{"compound": "cubic Ca1 Cd3 F8", "space_group": "Pm-3m", "method": "DFT (r2SCAN)", "volume [Å³ per atom]": 13.1}
{"compound": "Cs2RbPaS4", "space_group": "P2/m", "method": "r²SCAN+rVV10", "volume [Å³ per atom]": 33.2}
{"compound": "Lu3Ir", "space_group": "Pnma", "method": "DFT (r2SCAN)", "volume [Å³ per atom]": 24.5}
{"compound": "tetragonal O1 P4 Sc5", "space_group": "I4", "method": "DFT (r2SCAN)", "volume [Å³ per atom]": 17.5}
{"compound": "rhombohedral Ba2 Li2 O6 U1", "space_group": "R-3m", "method": "DFT (r2SCAN)", "volume [Å³ per atom]": 14.9}
{"compound": "monoclinic Ag1 Ca2 Cu1", "space_group": "P2_1/m", "method": "DFT (r2SCAN)", "volume [Å³ per atom]": 25.3}
{"compound": "monoclinic phospham (PN2H)", "space_group": "P2/c", "method": "DFT (r2SCAN)", "volume [Å³ per atom]": 9.3}
{"compound": "Sr5Sn2", "space_group": "Ibam", "method": "DFT (r2SCAN)", "volume [Å³ per atom]": 38.8}
{"compound": "monoclinic Mo2 Pd3 Pt4", "space_group": "C2/m", "method": "DFT (r2SCAN)", "volume [Å³ per atom]": 15.0}
{"compound": "monoclinic Ru3 Si5 U2", "space_group": "C2/c", "method": "DFT (r2SCAN)", "volume [Å³ per atom]": 16.4}
{"compound": "Cu2AlSe2S", "space_group": "Cc", "method": "DFT (r2SCAN)", "volume [Å³ per atom]": 20.1}
{"compound": "orthorhombic Mn4 Nb3 W1", "space_group": "Pmmm", "method": "DFT (r2SCAN)", "volume [Å³ per atom]": 13.9}
{"compound": "tetragonal Cu1 Ga2 La1 Zn1", "space_group": "I-4m2", "method": "DFT (r2SCAN)", "volume [Å³ per atom]": 18.9}
{"compound": "C8H16CaO9P2", "space_group": "C2/c", "method": "r²SCAN+rVV10", "volume [Å³ per atom]": 9.6}
{"compound": "NaBiMoReO8", "space_group": "I-4", "method": "r²SCAN+U", "volume [Å³ per atom]": 13.4}
{"compound": "tetragonal Ag2 Ba1 O4 Si1", "space_group": "I-42m", "method": "DFT (r2SCAN)", "volume [Å³ per atom]": 14.7}
{"compound": "monoclinic P6 Sc1 Y5", "space_group": "C2/m", "method": "DFT (r2SCAN)", "volume [Å³ per atom]": 22.3}
{"compound": "monoclinic Ga1 Mn1 O5 Pa1", "space_group": "C2/c", "method": "r²SCAN+U", "volume [Å³ per atom]": 11.8}
{"compound": "SrLa2Te3", "space_group": "Immm", "method": "r²SCAN+rVV10", "volume [Å³ per atom]": 34.5}
{"compound": "orthorhombic As2 Ra2 Zn1", "space_group": "Ibam", "method": "r²SCAN+rVV10", "volume [Å³ per atom]": 32.4}
{"compound": "tetragonal Ba2 P1 Pt1 Ru1", "space_group": "P4/nmm", "method": "r²SCAN+rVV10", "volume [Å³ per atom]": 27.1}
{"compound": "orthorhombic Co3 Rh1", "space_group": "Pmmn", "method": "DFT (r2SCAN)", "volume [Å³ per atom]": 11.6}
{"compound": "orthorhombic Cl5 Li1 Na2 Zn1", "space_group": "Cmc2_1", "method": "DFT (r2SCAN)", "volume [Å³ per atom]": 21.7}
{"compound": "monoclinic Bi1 Pt2 Sb1 Y2", "space_group": "Pm", "method": "DFT (r2SCAN)", "volume [Å³ per atom]": 24.4}